First-principles data

| Compound | Case | Functional | Remark | Ground-state Bader charge of Mo [e] | Bader charge on Mo in the core-hole state, including the charge of the hole [e] |
|---|---|---|---|---|---|
| clean Mo(110) surface | surface Mo atom (bonded to 10 Mo, and to 2 C and Co of the adsorbate; 0.2 Å above the adsorbate-free surface's top heavy atom) beside intact adsorbed dicobalt hexacarbonyl tert-butylacetylene, areal coverage of 0.65 per square nanometer | r²SCAN on r²SCAN+rVV10 geometries | partly dissociated, with a bond stretched by over 18% | 0.36 | -0.09 |